First-principles data

compound & symmetry & system & method & remark & result \\
\hline
SiHCl2_ad on the CoSi(100) facet terminated by both Co and Si and already bearing CO at a surface density of 3.4 nm⁻² & - & 1.17 nm² surface supercell & RPBE//rev-vdW-DF2 & the same calculation in rev-vdW-DF2 missed its lab check on clean surfaces & formation energy E_f with respect to gaseous HCl, SiH4 and H2 -1.83 eV; E_ads − E_ads(clean surface), positive if weaker 0.18 eV \\
Ni2Si & Pnma & dissolved Ta, rich limits set by the pure elements or spontaneous vacancies, ignoring other compounds & DFT-r2SCAN & not checked against measurements; the whole cell distorts, so it may depend on the cell's size; this route is in doubt & equilibrium E_a for interstitial diffusion from the ground-state site, Ni-rich 5.57 eV; equilibrium E_a for interstitial diffusion from the ground-state site, Si-rich 5.27 eV \\
cubic yttrium(III) oxide & Ia-3 & Ge–Si complex (Ge_Y–Si_Y), charge +1, spin 1/2, on the Y site with 6 O at a mean 2.28 Å and the Y site with 6 O at a mean 2.28 Å, about C1 symmetry, nucleus: O with 1 Ge at 1.89 Å and 3 Y at 2.37 to 2.47 Å, 1.89 Å from the atom with the most spin & r²SCAN on HSE06 geometries & this charge is never the stable one; in a test radical the isotropic part was over 25% off the all-electron value & a_iso(¹⁷O) -65.9 MHz; ¹⁷O dipolar hyperfine coupling T (A∥ = a_iso + 2T) -16.9 MHz \\
the reaction RuCl4* + AlCl2* → AlCl3* + RuCl3* on Al/Ru-terminated RuAl(110) & - & - & optB88-vdW//rev-vdW-DF2 & this method puts whole depositions too far uphill & ΔE of reaction with adsorbates at infinite separation 0.31 eV \\
low-cristobalite SiO2 (101) facet terminated by single silanols at 4.9/nm² & - & I atom (in HIOSb; bonded to Sb; accepting an H bond from O) of the adsorbed product of the step O-SbI2* + H2O → O-SbI(OH)* + HI (earlier: SbI3 binds at O-H and loses I as HI), adsorption density 0.61 nm⁻² & HSE06 ΔSCF on r²SCAN+rVV10 geometries & its lab check passed, but had no case like this; the product may have lower forms; less sure, as electrons probably drifted into a level that the hole pulls down & I 3d5/2 binding energy (referenced to the vacuum level of the adsorbate-free surface, calibrated to one measured line) 626.12 eV \\
bixbyite In2O3 & Ia-3 & interstitial H next to interstitial O, net spin 1 μB at charge +2 and 0 μB at charge +1, in a metastable form at charge +2 & HISS & the pair isn't bound at some charges; such values missed their lab check & effective phonon energy ħΩ in charge state +2, along the +2/+1 configuration coordinate 34 meV; Franck–Condon relaxation energy in charge state +1 after a vertical transition from charge state +2 1.76 eV; Huang–Rhys factor in charge state +1, starting from the geometry of charge state +2 39; effective phonon energy ħΩ in charge state +1, along the +2/+1 configuration coordinate 43 meV; spectral width of the emission at T = 0 K (e⁻ capture, initial q = +2) 0.56 eV \\
β-ZrF4(100) with one extra ZrF4 unit & - & ligand transfer F* + BCl3 → Cl* + BFCl2, which hands Cl to the added Zr atom (originally bonded to 6 F), surface unit cell of 1.54 nm² & ωB97M-V//r²SCAN+rVV10 & not checked against measurements & initial-state adsorption energy E_ads (negative values indicate binding) -0.65 eV; ΔE_r from isolated reactants to desorbed products -0.33 eV; reaction energy before product desorption, relative to the separated reactants -0.62 eV; desorption energy of the gaseous reaction product 0.29 eV \\
tetragonal SrTiO3 & I4/mcm & Os on Ti's site, charge 0, spin 1, about C1 symmetry, nucleus: O with 1 Os at 1.93 Å, 1 Ti at 2.04 Å and 2 Sr at 2.68 Å, 1.93 Å from the atom with the most spin & PBEsol on HSE06 geometries & some of the distortion may be the host's own & a_iso(¹⁷O) -1.26 MHz; ¹⁷O dipolar hyperfine coupling T (A∥ = a_iso + 2T) 6.87 MHz; ¹⁷O C_Q -2.84 MHz; N↑ − N↓ in the atom's Voronoi cell 0.190 electrons \\